Simulation summary

Formula  Symmetry  Case  Theory  Remark  Result
POI3  Pmn2_1, #31  +1.5% uniaxial strain along [001]  DD-RSH-CAM  doubtful: the differences between the cells may be largely numerical noise or rounding  theoretical lowest direct bandgap 4.525 eV
CoTiSi  Pnma, #62  +2% uniaxial strain along [100]  r2SCAN  -  distance from titanium to the furthest atom in its first coordination sphere 3.209 angstrom; mean transverse strain ε_trans -0.484 %
HfBa2GeO6  P4/mmm, #123  -  r2SCAN  -  heat of formation -3.08 eV atom⁻¹
In2Pd2AgAu  P3m1, #156  +3% biaxial strain in the (0001) plane  PBEsol  -  cell volume per atom 17.7 Å^3/atom
Ge3SeTe2  Immm, #71  -  PET-OMAD-S (machine-learned potential)  -  K_0 57 GPa
Al3CuPr  I4mm, #107  on the lattice of PrAgAl3  HSE06  -  theoretical E_gap 0.00 eV
weberite-type TaLa3O7  -  -  r2SCAN  -  lattice parameter a 11.19 angstrom; b-axis length 7.577 angstrom; c-axis lattice parameter 7.776 angstrom; density 7.149 g/cm³; average distance from each atom to its closest neighbor 2.161 angstrom
C14H30Cl2N4O8  P1, #1  -  PET-MAD-S 1.6+D3(BJ) (machine-learned potential)  doubtful: the cell isn't fully relaxed; without LO-TO splitting  ω_max(Γ) 3454 cm^-1
RhTa5  Cmmm, #65  -  PET-OMAD-S (machine-learned potential)  -  lowest zone-center optical phonon frequency (negative if imaginary) 89.52 cm^-1
YbOCl  R-3m, #166  -1% uniaxial strain along [11-20]  rev-vdW-DF2  -  cell volume per atom 18.1 Å^3/atom
Cu8Ni2RuCo  I4/mmm, #139  -  r2SCAN  -  heat of formation 0.09 eV atom⁻¹
ZnAl5Y4  Amm2, #38  -  PBEsol  -  cell volume per atom 21.6 Å^3/atom